First-principles data

[r²SCAN] alpha-cristobalite germanium(IV) oxide: calculated VBM–CBM gap = 4.05 eV [expt.: GeO2 (rutile, P42/mnm): band gap = 4.68 eV]
[GFN1-xTB (tight binding)] L12 trinickel silicide, +1.2% shear strain between [110] and [001]: E(ε) − E(0) = 0.113 meV/atom, σ_shear = 0.215 GPa